- hexagonal cesium gadolinium selenide (Cs3GdSe3) (No. 176): r2SCAN+rVV10 largest local moment 6.98 μ_B, magnetization 0.23 T, energetic preference for ferromagnetism over the lowest-lying alternative ordering 0.0 meV per magnetic atom
- CsK2AuO2 (Pnma): r2SCAN theoretical density 5.12 g/cm³, energy above the lowest-energy combination of other phases -10 meV per atom, cohesive energy per atom 3.08 eV atom⁻¹
- tetragonal LaZnSbO (No. 129): PBE V/N 21.8 Å³ per atom
- trigonal cesium bismuth copper sulfide (CsBi2CuS4) (No. 164): r2SCAN+rVV10 theoretical density 5.42 g/cm³, energy above the lowest-energy combination of other phases 85 meV per atom, cohesive energy per atom 3.38 eV atom⁻¹